First-principles data

GeO$_{2}$ (Ama2, #40) by PET-OMAD-S (machine-learned potential) => compression modulus 28 GPa; vs lab value: GeO2 (amorphous): bulk modulus = 23 GPa
AgGaSSe (R3m) by optB88-vdW => density of states within about 0.2 eV of the Fermi energy 0.506 states/eV per atom
Ti4Ga3 (P6/mmm) by DFT-r2SCAN => min. optical phonon freq. at Γ (imag. as negative) 130.2 cm⁻¹
Sc$_{3}$TaO$_{7}$ (C222$_{1}$, #20) by TASK => electron band mass 1.44 m_e
MoAu$_{5}$ (Cmmm, #65) by DFT-r2SCAN (remark: not the ground state) => net magnetization 0.5 μB/atom
MgHgSe$_{2}$ (I$\bar{4}$2d, #122) by DFT (LDA) (remark: without LO-TO splitting) => highest phonon wavenumber at q = 0 (without LO–TO splitting) 305 cm⁻¹
TaVN2 (Pmma) by DFT-HSE06 (remark: doubtful: it includes the strain energy of another functional's geometry) => E$_{f}$ -1.0 eV per atom
CsNaCdSnS$_{4}$ (I$\bar{4}$, #82) by DFT-PBEsol => static k value 9
AlCu (Cmcm), on the lattice of SnCu by DFT-PBEsol => density of states within about 0.2 eV of the Fermi energy 0.439 states/eV per atom, mean magnitude of the group velocity on the Fermi surface 9.779 10⁵ m/s, ħω_p (directional average) 8.874 eV, bulk resistivity × MFP, directional mean 7.025 10⁻¹⁶ Ω m²
Lu$_{2}$AsTe (R$\bar{3}$m, #166) by PET-MAD-S 1.6 (machine-learned potential) (remark: without LO-TO splitting) => highest phonon wavenumber at q = 0 (without LO–TO splitting) 199 cm⁻¹
Mg$_{2}$Mn$_{2}$Ti (I4/mmm, #139) by MACE-MPA-0 (machine-learned potential) => E$_{f}$ 0.0 eV per atom
MoWO4 (P4/mmm) by SOGGA (remark: doubtful: a missing or small moment may come from starting with too little spin, or none) => V/N 10 Å^3/atom
MgCdZn$_{2}$Te$_{3}$S (Cm, #8) by HISS => theoretical VBM–CBM gap 2.2 eV
CaAl$_{2}$O$_{4}$ (Cmcm, #63) by DFT-PBEsol (remark: without LO-TO splitting) => highest phonon wavenumber at q = 0 (without LO–TO splitting) 760 cm⁻¹
Ti$_{3}$Co$_{2}$Cu (P$\bar{3}$m1, #164) by DFT-r2SCAN => net magnetization 0.1 μB/atom
NaLiZn$_{2}$I$_{6}$ (Cm, #8) by PET-MAD-S 1.6 (machine-learned potential) => shear modulus (VRH average) 8.02 GPa, Young's modulus E in the Hill approximation 20.51 GPa, Hill-averaged Poisson ratio 0.279, isotropic aggregate V$_{P}$ 2.438 km s⁻¹, transverse sound velocity v$_{t}$ of the polycrystalline aggregate 1.351 km s⁻¹, Debye temperature from elastic constants 137.2 K